Hf2ZrSiO8 (P-4m2), at 1.5 GPa by r²SCANh → theoretical energy gap 3.1 eV
LaNbO4 (P-4m2), on the lattice of LuNbO4 by DFT (r2SCAN) → effective mass of electrons 0.76 mₑ
Ag₂AlGaSe₄ (No. 82) by DFT (r2SCAN) (remark: without LO-TO splitting) → ω_max(Γ) 349 1/cm
Ti₃V₂N₅ (No. 71), uniaxial [100] strain of -1% by PET-MAD-S 1.6 (machine-learned potential) → strain energy 0.993 meV atom⁻¹, uniaxial stress σ (positive in tension) -3.476 GPa
Ca₂Hf₂SiCl₅ (No. 71) by PET-OMAD-S (machine-learned potential) → ΔHf -1.6 eV per atom
GeSi₃ (No. 63) by GFN1-xTB (tight binding) → Debye temperature from elastic constants 449.6 K
Ta₂NbN₃ (No. 174), (0001) plane strained biaxially by -2.4% by DFT-PBE → lattice parameter along the a axis 5.109 Å, c lattice constant 2.960 Å, ρ_calc 12.33 g/cm^3, avg. NN distance rNN 2.063 Å, shortest Ta–neighbor distance in the first coordination shell 2.016 Å, longest Ta bond length in the first coordination shell 2.151 Å
Ga₄TeSe₃ (No. 164), ordered, space group P-3m1, 17% unlike pairs by DFT (LDA) → ΔHf -0.5 eV per atom
MgCdS₂ (No. 156), uniaxial [11-20] strain of -2% by DFT-PBEsol → lattice parameter along the a axis 4.084 Å, c lattice constant 6.611 Å, ρ_calc 3.545 g/cm^3, avg. NN distance rNN 2.464 Å, shortest Cd–neighbor distance in the first coordination shell 2.509 Å, longest Cd bond length in the first coordination shell 2.523 Å
nickel selenide (No. 131), uniaxial [001] strain of +3% by r²SCAN+SOC → mean Fermi speed 1.611 10⁵ m/s
RuCu₃Al₈ (No. 21), (010) plane strained biaxially by +2% by DFT-PBE → D(E) averaged from about 0.4 eV below to about 0.4 eV above EF 0.404 states/eV per atom
CoNi₃Si₈ (No. 221), (001) plane strained biaxially by +1.5% by GFN1-xTB (tight binding) → strain energy 1.406 meV atom⁻¹, mean in-plane stress σ∥ (positive = tensile) 0.984 GPa
AgNbCl6, sheet by DFT-PBE → E_vac − E_CBM 5.3 eV
V₉W₄As (No. 194) by DFT-PBE → atomic volume 16 Å^3/atom
Al3As2Sb (Imm2) by PET-MAD-S 1.6+D3(BJ) (machine-learned potential) → B0 62 GPa
Pb₂CoCdO₄ (No. 123) by MACE-MPA-0 (machine-learned potential) → softest optical mode frequency at q = 0 (negative if unstable) -100.2 1/cm
simple cubic antimony by DFT-PBEsol (remark: doubtful) → ρ_calc 7.033 g/cm^3, avg. NN distance rNN 3.063 Å, average nearest-neighbor distance at the 6-coordinate Sb site 3.063 Å; vs measured: Sb (trigonal, R-3m): density 6.691 g/cm³ (single crystal, 298 K)
1T-PtSe2 (P-3m1), -1% biaxial strain in the (0001) plane by rev-vdW-DF2 (remark: without LO-TO splitting) → ω_max(Γ) 219 1/cm
Al₅N₂PAs₂ (No. 160), uniaxial [0001] strain of -1.6% by DFT-PBE → lattice parameter along the a axis 3.657 Å, c lattice constant 44.72 Å, ρ_calc 3.307 g/cm^3, avg. NN distance rNN 2.133 Å, shortest As–neighbor distance in the first coordination shell 2.347 Å, longest As bond length in the first coordination shell 2.424 Å
Ge3SSe2 (I4/mmm) by PET-OMat-S (machine-learned potential) (remark: without LO-TO splitting) → ω_max(Γ) 165 1/cm
CaCdCl₄, isolated sheet, uniaxial ΔL/L0 = -3% along the in-plane direction orthogonal to a shortest lattice vector by hybrid DFT (HSE06) → valence band maximum below the vacuum level 9.0 eV
indium fluoride (No. 167) by optB88-vdW → C33 83.19 GPa, C44 37.24 GPa, Poisson's ratio (Voigt–Reuss–Hill average) 0.314, isotropic aggregate VP 4.055 km/s, isotropic aggregate VS 2.111 km/s, Debye temperature from elastic constants 292.8 K
Ir4AlGa3 (Im-3m) by PET-MAD-S 1.6 (machine-learned potential) → atomic volume 14 Å^3/atom
HfTiMoN₃ (No. 156), -4.5% biaxial strain parallel to (11-20), zero out-of-plane strain by DFT-PBEsol (remark: doubtful) → strain energy 104.1 meV atom⁻¹